{"formula": "MnGe4Se5", "sg": "#79", "xc": "r²SCAN", "mh* (harmonic average over directions) [mₑ]": 0.114, "largest local spin magnetic moment μ_spin [μ_B]": 4.365}
{"formula": "Ca6Si2NF", "sg": "Fm-3m", "xc": "r²SCAN", "mh* (harmonic average over directions) [mₑ]": 0.111, "median energy of optical transitions [eV]": 2.464}
{"formula": "Cu2GeSSe2", "sg": "#36", "xc": "r²SCAN+rVV10", "remark": "doubtful", "mh* (harmonic average over directions) [mₑ]": 0.988}
{"formula": "HfZrSnS6", "sg": "#146", "xc": "TASK", "mh* (harmonic average over directions) [mₑ]": 1.067}
{"formula": "HfTeSe4", "sg": "#10", "xc": "rVV10", "mh* (harmonic average over directions) [mₑ]": 0.240}
{"formula": "Cs2AgFeCl6", "sg": "Fm-3m", "xc": "EV93", "remark": "not the ground state; doubtful", "mh* (harmonic average over directions) [mₑ]": 0.768}
{"formula": "In3Al2PSb4", "sg": "#8", "xc": "MS-PBEl", "mh* (harmonic average over directions) [mₑ]": 0.093}
{"formula": "CaO4Cl2", "sg": "#68", "case": "two-dimensional structure, 1-layer", "xc": "r²SCAN+D3(BJ)", "remark": "doubtful", "mh* (harmonic average over directions) [mₑ]": 4.367}